Within r2SCAN with half a core hole, an O atom (of a hydroxyl; neighbours Ga at 2.03 Å (which has 5 O), In at 2.08 Å (4 O); H at 0.981 Å; 0.98 Å from the defect) at interstitial H (charge +1; as a hydroxyl; nearest metals Ga at 2.4 Å, In at 2.7 Å, Ga at 2.8 Å, Zn at 2.9 Å and In at 3.5 Å) in low-density a-InGaZnO4 (ρ = 5.53 g/cm³) (broadened by 1 eV, energy scale aligned to the experimental peak of ZnO) (remark: such values missed their lab check; a learned potential made the glass) is found to have an oxygen K-edge XAS onset (0.25 Mb cross-section threshold) of 532.45 eV, a centroid energy of the O K-edge absorption spectrum between 528 and 548 eV of 539.86 eV, a position of the 1st of 3 absorption peaks at the O K edge of 536.9 eV, an absorption peak position E_peak at the O K edge (peak 2 of 3) of 539.1 eV and an O K-edge XANES peak position (peak 3 of 3) of 546.1 eV.